Task: estimate the r2SCAN result for Ca₂MnGe₂O₇ (P4̄2₁m, no. 113).
Answer: net spin moment 0.00 μB/atom

Q: What does PBEsol give for FeCu3C6N6 (P-31m) (on the lattice of FeAg3C6N6)?
A: The net spin moment is 0.06 μB/atom.

Task: estimate the WC result for HfZrOsCo (F4̄3m, no. 216).
Answer: net spin moment 0.25 μB/atom

Q: What does LDA give for HfFe₅ (F4̄3m, no. 216) (+2% biaxial strain in the (001) plane, other dimensions held)?
A: The net spin moment is 1.59 μB/atom.

Q: What does PBEsol give for Rb₂CuTlF₆ (Fm3̄m, no. 225)?
A: The net spin moment is 0.03 μB/atom.

Q: What does vdW-DF2 give for MnMoO4 (P4/nbm) (remark: not the ground state)?
A: The net spin moment is 0.83 μB/atom.

Q: What does PBEsol give for MnZrO₃ (R3c, no. 161) (+1.5% biaxial strain in the (0001) plane)?
A: The net spin moment is 0.00 μB/atom.

Task: estimate the PBEsol result for IrCo4Rh2 (R3m).
Answer: net spin moment 1.04 μB/atom

Task: estimate the PBEsol result for Co₄Al₃Si (P4/mmm, no. 123) (at 2.5 GPa).
Answer: net spin moment 0.13 μB/atom

Task: estimate the HSE06 result for La2Ni3MnPb4 (P-4m2) (remark: not the ground state).
Answer: net spin moment 0.42 μB/atom

Task: estimate the HSE06 result for LaFe₂Ga (P6₃/mmc, no. 194).
Answer: net spin moment 1.25 μB/atom

Task: estimate the PBEsol+SOC result for Co₂LiSi (Fm3̄m, no. 225) (on the lattice of Co2FeSi).
Answer: net spin moment 0.00 μB/atom